- substrate-free HfO2 film 6 cation layers thick, cut parallel to the (-111) plane of the monoclinic P21/c crystal, clean surfaces, 2 Sc substituting for Hf and 1 O vacancy per 44 Å² cell, dopants in the subsurface (second) cation layer: LDA on r²SCAN+rVV10 geometries (remark: not checked against measurements) solution energy (taking up bixbyite Sc2O3 and giving off monoclinic HfO2) 0.692 eV per Sc, vacuum-level offset of the doped film minus that of the undoped film (dopant-side face relative to the opposite face) 0.02 eV